{"formula": "PbFCl-type calcium hydride bromide", "case": "under biaxial strain of +2% in the (001) plane", "xc": "PBE+D3", "minimum optical phonon frequency ω_min at the Γ point (imaginary modes negative) [cm-1]": 79.75}
{"formula": "cubic barium yttrium tantalate", "case": "+2% uniaxial deformation along [110]", "xc": "PBE", "minimum optical phonon frequency ω_min at the Γ point (imaginary modes negative) [cm-1]": -86.16, "mean electronic dielectric constant ε∞": 4.605, "zero-frequency electronic refractive index (directional average)": 2.146}
{"formula": "ordered Al₀.₅In₀.₅CuO₂", "sg": "P3̄m1, No. 164", "xc": "MACE-MPA-0 (machine-learned potential)", "minimum optical phonon frequency ω_min at the Γ point (imaginary modes negative) [cm-1]": 48.40}
{"formula": "Cu₂GeTe₄Zn", "sg": "I4̄2m, No. 121", "xc": "LDA", "minimum optical phonon frequency ω_min at the Γ point (imaginary modes negative) [cm-1]": 53.75}
{"formula": "Mg2Hg3Te5", "sg": "Imm2", "xc": "MACE-MPA-0 (machine-learned potential)", "minimum optical phonon frequency ω_min at the Γ point (imaginary modes negative) [cm-1]": 24.15}
{"formula": "GeN₄Si₂", "sg": "Imma, No. 74", "case": "+2.25% shear deformation between [010] and [001]", "xc": "PBEsol", "minimum optical phonon frequency ω_min at the Γ point (imaginary modes negative) [cm-1]": 171.4, "mean electronic dielectric constant ε∞": 5.811, "zero-frequency electronic refractive index (directional average)": 2.411}
{"formula": "ordered CdSe₀.₅Te₀.₅", "sg": "R3m, No. 160", "case": "+2% biaxial strain parallel to (0001), zero out-of-plane strain", "xc": "bond-order (force field)", "minimum optical phonon frequency ω_min at the Γ point (imaginary modes negative) [cm-1]": 56.87}
{"formula": "Ba₂IrO₄", "sg": "I4/mmm, No. 139", "case": "-1.5% uniaxial deformation along [100]", "xc": "MACE-MPA-0 (machine-learned potential)", "minimum optical phonon frequency ω_min at the Γ point (imaginary modes negative) [cm-1]": 80.84}
{"formula": "ordered Sn₀.₁₂₅Si₀.₈₇₅", "sg": "P3m1, No. 156", "xc": "PET-MAD-S 1.6 (machine-learned potential)", "minimum optical phonon frequency ω_min at the Γ point (imaginary modes negative) [cm-1]": 62.34}
{"formula": "In₂NSb", "sg": "P4̄m2, No. 115", "xc": "vdW-DF-cx", "minimum optical phonon frequency ω_min at the Γ point (imaginary modes negative) [cm-1]": 44.98}
{"formula": "TiW", "sg": "Cmmm, No. 65", "case": "under biaxial strain of +0.8% in the (010) plane", "xc": "MACE-MPA-0 (machine-learned potential)", "minimum optical phonon frequency ω_min at the Γ point (imaginary modes negative) [cm-1]": 137.6}
{"formula": "Mo₂Si₆W", "sg": "C222, No. 21", "case": "-2% uniaxial deformation along [100]", "xc": "PBEsol", "minimum optical phonon frequency ω_min at the Γ point (imaginary modes negative) [cm-1]": 170.4}
{"formula": "ZrS2", "case": "sheet, +1% biaxial strain in its plane", "xc": "GFN1-xTB (tight binding)", "minimum optical phonon frequency ω_min at the Γ point (imaginary modes negative) [cm-1]": 155.7}
{"formula": "lead metagermanate", "sg": "Pm3̄m, No. 221", "xc": "PET-OMAD-S (machine-learned potential)", "minimum optical phonon frequency ω_min at the Γ point (imaginary modes negative) [cm-1]": 16.20}
{"formula": "GeIn₂O₇Si", "sg": "Cm, No. 8", "xc": "MACE-MPA-0 (machine-learned potential)", "minimum optical phonon frequency ω_min at the Γ point (imaginary modes negative) [cm-1]": 96.12}
{"formula": "In2AsSb", "sg": "P3m1", "xc": "PBEsol", "minimum optical phonon frequency ω_min at the Γ point (imaginary modes negative) [cm-1]": 33.27}
{"formula": "O₅TiW", "sg": "Pm, No. 6", "xc": "PET-OMat-S (machine-learned potential)", "minimum optical phonon frequency ω_min at the Γ point (imaginary modes negative) [cm-1]": -360.2}
{"formula": "rutile TiO2", "sg": "P42/mnm", "case": "+5.4% shear strain between [110] and [001]", "xc": "rigid-ion Morse (force field)", "minimum optical phonon frequency ω_min at the Γ point (imaginary modes negative) [cm-1]": 223.1}
{"formula": "ordered Sc₀.₅Al₀.₅N", "sg": "P4/mmm, No. 123", "case": "under biaxial strain of +2% in the (001) plane", "xc": "PBE", "remark": "doubtful", "minimum optical phonon frequency ω_min at the Γ point (imaginary modes negative) [cm-1]": -95.73, "mean electronic dielectric constant ε∞": 8.943}
{"formula": "AgBrClNa", "sg": "R3m, No. 160", "case": "+1.5% biaxial strain parallel to (0001), zero out-of-plane strain", "xc": "PBEsol", "minimum optical phonon frequency ω_min at the Γ point (imaginary modes negative) [cm-1]": 62.86, "mean electronic dielectric constant ε∞": 3.828}
{"formula": "Li3NbS4", "sg": "P-43m", "xc": "PET-OMat-S (machine-learned potential)", "minimum optical phonon frequency ω_min at the Γ point (imaginary modes negative) [cm-1]": 95.46}
{"formula": "Hg₂SeTe₆Zn₅", "sg": "Imm2, No. 44", "xc": "PET-MAD-S 1.6+D3(BJ) (machine-learned potential)", "minimum optical phonon frequency ω_min at the Γ point (imaginary modes negative) [cm-1]": 22.11}
{"formula": "N₂OZr₂", "sg": "P2₁/m, No. 11", "case": "under biaxial strain of -1.5% in the (001) plane", "xc": "PBE", "minimum optical phonon frequency ω_min at the Γ point (imaginary modes negative) [cm-1]": -83.06}
{"formula": "AuGaSeTe", "sg": "P4mm, No. 99", "xc": "PET-OMat-S (machine-learned potential)", "minimum optical phonon frequency ω_min at the Γ point (imaginary modes negative) [cm-1]": 18.00}